RbTmBr$_{4}$ (space group C2/c); r2SCAN+rVV10; V$_{zz}$(Rb) 3.52 ×10²¹ V/m²; (V$_{xx}$ − V$_{yy}$)/V$_{zz}$ at the Rb site 0.85; magnitude of C$_{Q}$(Rb) 11.4 MHz; maximum rubidium nuclear quadrupole resonance (NQR) frequency 6.33 MHz
Rb$_{2}$SrUS$_{4}$ (space group P2/m); r2SCAN+rVV10; V$_{zz}$(Sr) 3.73 ×10²¹ V/m²; (V$_{xx}$ − V$_{yy}$)/V$_{zz}$ at the Sr site 0.72; magnitude of C$_{Q}$(Sr) 27.5 MHz; maximum strontium nuclear quadrupole resonance (NQR) frequency 4.39 MHz
K$_{6}$SrI$_{8}$ (space group Fm-3m); r2SCAN+rVV10; V$_{zz}$(K) 0.27 ×10²¹ V/m²; (V$_{xx}$ − V$_{yy}$)/V$_{zz}$ at the K site 0.63; magnitude of C$_{Q}$(K) 0.399 MHz; maximum potassium nuclear quadrupole resonance (NQR) frequency 0.213 MHz; V$_{zz}$(Sr) 0.00 ×10²¹ V/m²
Na$_{5}$AsS$_{4}$Cl$_{2}$ (space group Amm2); r2SCAN+rVV10; V$_{zz}$(As) 1.21 ×10²¹ V/m²; (V$_{xx}$ − V$_{yy}$)/V$_{zz}$ at the As site 0.38; magnitude of C$_{Q}$(As) 9.13 MHz; maximum arsenic nuclear quadrupole resonance (NQR) frequency 4.67 MHz; V$_{zz}$(Cl) -1.71 ×10²¹ V/m²; (V$_{xx}$ − V$_{yy}$)/V$_{zz}$ at the Cl site 0.91
In$_{2}$SnSe$_{4}$ (space group P-42m); r2SCAN+rVV10; V$_{zz}$(In) 3.39 ×10²¹ V/m²; (V$_{xx}$ − V$_{yy}$)/V$_{zz}$ at the In site 0.68; magnitude of C$_{Q}$(In) 63.2 MHz; maximum indium nuclear quadrupole resonance (NQR) frequency 10.1 MHz; V$_{zz}$(Sn) -5.43 ×10²¹ V/m²; (V$_{xx}$ − V$_{yy}$)/V$_{zz}$ at the Sn site 0.00
K$_{2}$BaCaCl$_{6}$ (space group P2$_{1}$/c); r2SCAN+rVV10; V$_{zz}$(K) -1.22 ×10²¹ V/m²; (V$_{xx}$ − V$_{yy}$)/V$_{zz}$ at the K site 0.84; magnitude of C$_{Q}$(K) 1.78 MHz; maximum potassium nuclear quadrupole resonance (NQR) frequency 0.987 MHz; V$_{zz}$(Ba) -1.77 ×10²¹ V/m²; (V$_{xx}$ − V$_{yy}$)/V$_{zz}$ at the Ba site 0.65
YbBe2H6 (space group P-1); r²SCAN; V$_{zz}$(Be) 0.61 ×10²¹ V/m²; (V$_{xx}$ − V$_{yy}$)/V$_{zz}$ at the Be site 0.19; magnitude of C$_{Q}$(Be) 0.783 MHz; maximum beryllium nuclear quadrupole resonance (NQR) frequency 0.394 MHz
CrPt8 (space group I4/mmm); r²SCAN; V$_{zz}$(Cr) -0.43 ×10²¹ V/m²; (V$_{xx}$ − V$_{yy}$)/V$_{zz}$ at the Cr site 0.00; magnitude of C$_{Q}$(Cr) 1.56 MHz; maximum chromium nuclear quadrupole resonance (NQR) frequency 0.781 MHz
ScZrGe2 (space group P2/c); r²SCAN; V$_{zz}$(Sc) -0.52 ×10²¹ V/m²; (V$_{xx}$ − V$_{yy}$)/V$_{zz}$ at the Sc site 0.05; magnitude of C$_{Q}$(Sc) 2.76 MHz; maximum scandium nuclear quadrupole resonance (NQR) frequency 0.592 MHz; V$_{zz}$(Zr) 0.99 ×10²¹ V/m²; (V$_{xx}$ − V$_{yy}$)/V$_{zz}$ at the Zr site 0.39
C$_{10}$H$_{8}$AuCl$_{2}$N$_{3}$O$_{3}$ (space group C2/c); r2SCAN+rVV10; V$_{zz}$(Cl) 29.1 ×10²¹ V/m²; (V$_{xx}$ − V$_{yy}$)/V$_{zz}$ at the Cl site 0.11; magnitude of C$_{Q}$(Cl) 57.5 MHz; maximum chlorine nuclear quadrupole resonance (NQR) frequency 28.8 MHz
(NH4)2Cu3(PO3F)4 (space group P21/c); r2SCAN+U+rVV10; V$_{zz}$(N) -0.76 ×10²¹ V/m²; (V$_{xx}$ − V$_{yy}$)/V$_{zz}$ at the N site 0.72; magnitude of C$_{Q}$(N) 0.378 MHz; maximum nitrogen nuclear quadrupole resonance (NQR) frequency 0.352 MHz
SrFe4Sn6 (space group Fmm2); r²SCAN; V$_{zz}$(Sr) 2.60 ×10²¹ V/m²; (V$_{xx}$ − V$_{yy}$)/V$_{zz}$ at the Sr site 0.11; magnitude of C$_{Q}$(Sr) 19.2 MHz; maximum strontium nuclear quadrupole resonance (NQR) frequency 3.19 MHz
Pr$_{5}$NiPb$_{3}$ (space group P6$_{3}$/mcm); r²SCAN; V$_{zz}$(Ni) -0.67 ×10²¹ V/m²; (V$_{xx}$ − V$_{yy}$)/V$_{zz}$ at the Ni site 0.00; magnitude of C$_{Q}$(Ni) 2.62 MHz; maximum nickel nuclear quadrupole resonance (NQR) frequency 1.31 MHz; V$_{zz}$(Pb) 29.8 ×10²¹ V/m²; (V$_{xx}$ − V$_{yy}$)/V$_{zz}$ at the Pb site 0.35
Ag$_{7}$InF$_{12}$ (space group R-3); r²SCAN; V$_{zz}$(In) -3.38 ×10²¹ V/m²; (V$_{xx}$ − V$_{yy}$)/V$_{zz}$ at the In site 0.00; magnitude of C$_{Q}$(In) 63.1 MHz; maximum indium nuclear quadrupole resonance (NQR) frequency 10.5 MHz
Tl2AgCuBr5 (space group Cmc21); r2SCAN+U+rVV10; V$_{zz}$(Ag) -1.41 ×10²¹ V/m²; (V$_{xx}$ − V$_{yy}$)/V$_{zz}$ at the Ag site 0.63; V$_{zz}$(Cu) -4.81 ×10²¹ V/m²; (V$_{xx}$ − V$_{yy}$)/V$_{zz}$ at the Cu site 0.30; magnitude of C$_{Q}$(Cu) 25.6 MHz; maximum copper nuclear quadrupole resonance (NQR) frequency 13.0 MHz
V$_{2}$Rh$_{5}$Ge (space group Pbam); r²SCAN; V$_{zz}$(V) 0.34 ×10²¹ V/m²; (V$_{xx}$ − V$_{yy}$)/V$_{zz}$ at the V site 0.93; magnitude of C$_{Q}$(V) 0.433 MHz; maximum vanadium nuclear quadrupole resonance (NQR) frequency 0.084 MHz; V$_{zz}$(Ge) 6.91 ×10²¹ V/m²; (V$_{xx}$ − V$_{yy}$)/V$_{zz}$ at the Ge site 0.28
V$_{2}$Pd$_{9}$Cu (space group P4/mmm); r²SCAN; V$_{zz}$(V) -0.82 ×10²¹ V/m²; (V$_{xx}$ − V$_{yy}$)/V$_{zz}$ at the V site 0.00; magnitude of C$_{Q}$(V) 1.03 MHz; maximum vanadium nuclear quadrupole resonance (NQR) frequency 0.220 MHz; V$_{zz}$(Cu) 0.78 ×10²¹ V/m²; (V$_{xx}$ − V$_{yy}$)/V$_{zz}$ at the Cu site 0.00
SrMg$_{2}$InSi (space group I4mm); r²SCAN; V$_{zz}$(Si) 2.08 ×10²¹ V/m²; (V$_{xx}$ − V$_{yy}$)/V$_{zz}$ at the Si site 0.00
Zr$_{2}$GeTe (space group R3m); r²SCAN; V$_{zz}$(Ge) 3.43 ×10²¹ V/m²; (V$_{xx}$ − V$_{yy}$)/V$_{zz}$ at the Ge site 0.00; magnitude of C$_{Q}$(Ge) 16.3 MHz; maximum germanium nuclear quadrupole resonance (NQR) frequency 2.71 MHz; V$_{zz}$(Te) 5.26 ×10²¹ V/m²; (V$_{xx}$ − V$_{yy}$)/V$_{zz}$ at the Te site 0.00
Sc$_{2}$TiAlN (space group P4/mmm); r²SCAN; V$_{zz}$(Sc) -6.23 ×10²¹ V/m²; (V$_{xx}$ − V$_{yy}$)/V$_{zz}$ at the Sc site 0.27; magnitude of C$_{Q}$(Sc) 33.1 MHz; maximum scandium nuclear quadrupole resonance (NQR) frequency 7.05 MHz; V$_{zz}$(Ti) -10.3 ×10²¹ V/m²; (V$_{xx}$ − V$_{yy}$)/V$_{zz}$ at the Ti site 0.00
ScCo$_{2}$ZnGe$_{2}$ (space group P-3m1); r²SCAN; V$_{zz}$(Sc) -0.21 ×10²¹ V/m²; (V$_{xx}$ − V$_{yy}$)/V$_{zz}$ at the Sc site 0.79; magnitude of C$_{Q}$(Sc) 1.12 MHz; maximum scandium nuclear quadrupole resonance (NQR) frequency 0.224 MHz; V$_{zz}$(Co) 2.68 ×10²¹ V/m²; (V$_{xx}$ − V$_{yy}$)/V$_{zz}$ at the Co site 0.02
CaAu$_{3}$Sn$_{2}$ (space group C2/m); r²SCAN; V$_{zz}$(Ca) 1.45 ×10²¹ V/m²; (V$_{xx}$ − V$_{yy}$)/V$_{zz}$ at the Ca site 0.20; magnitude of C$_{Q}$(Ca) 1.43 MHz; maximum calcium nuclear quadrupole resonance (NQR) frequency 0.306 MHz
Sr$_{5}$P$_{3}$F (space group P6$_{3}$/mcm); r2SCAN+rVV10; V$_{zz}$(P) 1.93 ×10²¹ V/m²; (V$_{xx}$ − V$_{yy}$)/V$_{zz}$ at the P site 0.64; V$_{zz}$(F) 1.85 ×10²¹ V/m²; (V$_{xx}$ − V$_{yy}$)/V$_{zz}$ at the F site 0.00
Ca$_{3}$GaAs$_{3}$ (space group Cmce); r2SCAN+rVV10; V$_{zz}$(Ga) -2.64 ×10²¹ V/m²; (V$_{xx}$ − V$_{yy}$)/V$_{zz}$ at the Ga site 0.53; magnitude of C$_{Q}$(Ga) 10.9 MHz; maximum gallium nuclear quadrupole resonance (NQR) frequency 5.71 MHz